When Ge on Al's site next to a vacancy of N in wurtzite AlN (P63mc) (net spin 0 μB at charge 0 and 1 μB at charge -1, in a metastable form at charge 0) is calculated with DFT-r2SCAN (remark: one charge is never the lowest (negative U); such barriers missed their lab check, and real ones can be far lower), the Marcus electron-capture barrier, q = 0 is 0.00 eV.

When vanadium at an interstitial site in tungsten disilicide (WSi2) (I4/mmm) is calculated with PBEsol on r2SCAN geometries (remark: not checked against measurements; may not be converged with the cell's size), the E_sol(V) vs. bulk V is 6.57 eV.